Compound  Symmetry  System  Theory  Result
HfTiMoNi  F-43m  (110) surface, 6.6 Å film  mBEEF  DOS near EF (about ±0.2 eV) 0.937 states/eV per atom
Mo4Pd4TiV3  I4mm  -  DFT-PBEsol  DOS near EF (about ±0.4 eV) 0.815 states/eV per atom; GH 81.21 GPa; polycrystalline Young's modulus (Hill) 217.2 GPa; mixing enthalpy with respect to P4/nmm VMoPd and P4/nmm TiMoPd -4.465 meV/atom; Poisson's ratio (Voigt–Reuss–Hill average) 0.337; polycrystalline P-wave velocity 5.860 km s⁻¹